DFT results

GaNaK₂P₂ (Ibam) by rev-vdW-DF2 -> calculated density 2.56 g/cm3, E_compound − E_competing phases -53 meV/atom; vs measured: density = 2.521 g/cm³ (orthorhombic, X-ray density)
ZnEuGe (P6₃/mmc) by r2SCAN -> volume 22.7 Å³/atom